Computed values

Task: estimate the r2SCAN+rVV10 result for SiH4 adsorbed on Pt(111), with a quarter layer of O in fcc hollows (2×2) (coverage 0.94 per nm², intact) (remark: at best metastable, as a reacted form is lower in r2SCAN+rVV10).
Answer: shortest non-bonded adsorbate Si to surface Pt distance 3.70 angstrom and largest change in Si-H bond length on adsorption 0.005 angstrom